rhombohedral YBi(BO3)2 (#148) was studied in hybrid DFT (HSE06), where its calculated minimum direct band gap equals 5.27 eV and its calculated band gap in the presence of spin-orbit coupling equals 4.32 eV.
the (1 1 2) tetragonal SrPd2As2 surface (#139) was studied in DFT (r2SCAN), where its electron work function equals 3.89 eV.